Computed values

harmonic transition-state theory on RPBE//rev-vdW-DF2 run on reaction Ir(EtCp)(chd)* → Ir(EtCp)* + chd* on Ir(211) precovered with 7.7 CO per nm², 1.82 nm² cell, chd: 1,3-cyclohexadiene (remark: an adsorbate's ring lies on the surface, and has nearly left its metal; the barrier may be far too high, as the path may not begin at the reactant's lowest pose; the saddle has no imaginary mode on a rigid slab; may be too fast, as any rise to the separated fragments isn't counted; the reactant is unbound in this method, so this means little) finished: lg(k_fwd/s⁻¹) at 200 °C = 5.4, lg(k_fwd/s⁻¹) at 300 °C = 7.0, lg(k_fwd/s⁻¹) at 400 °C = 8.1